First-principles data

| formula | space group | case | functional | ΔE vs. the undeformed cell [meV per atom] | ⟨σ∥⟩ (tension positive) [GPa] |
|---|---|---|---|---|---|
| hafnium zirconium nitride HfZrN | Pm, No. 6 | -1.5% biaxial strain in the (001) plane | PET-OMat-S (machine-learned potential) | 3.706 | -2.332 |